Calculated properties

LDA gives a neutral missing zirconium atom (next to 3 Pd, 12 Zn and 1 Zr) in intermetallic Zr₃PdZn₈ (No. 8) (36-atom supercell) a N(E) within ~0.4 eV of EF of 0.615 states/eV per atom.
r2SCAN gives a substitutional copper impurity at the gallium site in intermetallic LaAu₅Ga₂Sn (No. 123) (1 out of 8) a N(E) within ~0.4 eV of EF of 0.390 states/eV per atom.
r2SCAN predicts that Mn₃IrRhSe₈ (manganese iridium rhodium selenide) (No. 8) (remark: not the ground state) has a N(E) within ~0.4 eV of EF of 0.289 states/eV per atom, a spin polarization around the Fermi energy of 48.25 %, a maximum site-projected spin moment of 4.471 Bohr magnetons and a formation energy referenced to the C2/m phases of Mn₃Rh₂Se₈ and Mn₃Ir₂Se₈ of 0.043 meV/atom.
BEEF-vdW predicts that intermetallic MgPdAuZn₅ (No. 12) has a N(E) within ~0.4 eV of EF of 0.303 states/eV per atom.
r2SCAN predicts that a substitutional ruthenium impurity at the germanium site in D019 Fe₃Ge (No. 194) (1 out of 6) has a N(E) within ~0.4 eV of EF of 0.679 states/eV per atom, a spin polarization around the Fermi energy of -34.69 %, a total spin magnetic moment of the cell of 47.64 Bohr magnetons and a maximum site-projected spin moment of 2.736 Bohr magnetons.
r²SCAN-L predicts that intermetallic Sc₄Ru₃Ga (No. 166) has a N(E) within ~0.4 eV of EF of 0.488 states/eV per atom.
r²SCAN+rVV10+SOC gives Tl substituting for Sn (next to 1 Ge and 3 Sn) in Sn5Ge4Si3 (Cm) (1 in 15) a N(E) within ~0.4 eV of EF of 0.147 states/eV per atom.
r²SCAN+SOC gives Pt3Cu16Au2Zn3 (C2) (far pair) a N(E) within ~0.4 eV of EF of 0.329 states/eV per atom.